{"compound": "φ-In2Ag", "space_group": "I4/mcm", "system": "Y_{In} defect, 1 in 16", "method": "r2SCAN", "unit-cell parameter a [angstrom]": 6.865, "c-axis length [angstrom]": 5.727, "mean dopant–neighbour distance over the 15 closest atoms [angstrom]": 3.405, "relative variation of the volume per atom [%]": 0.007}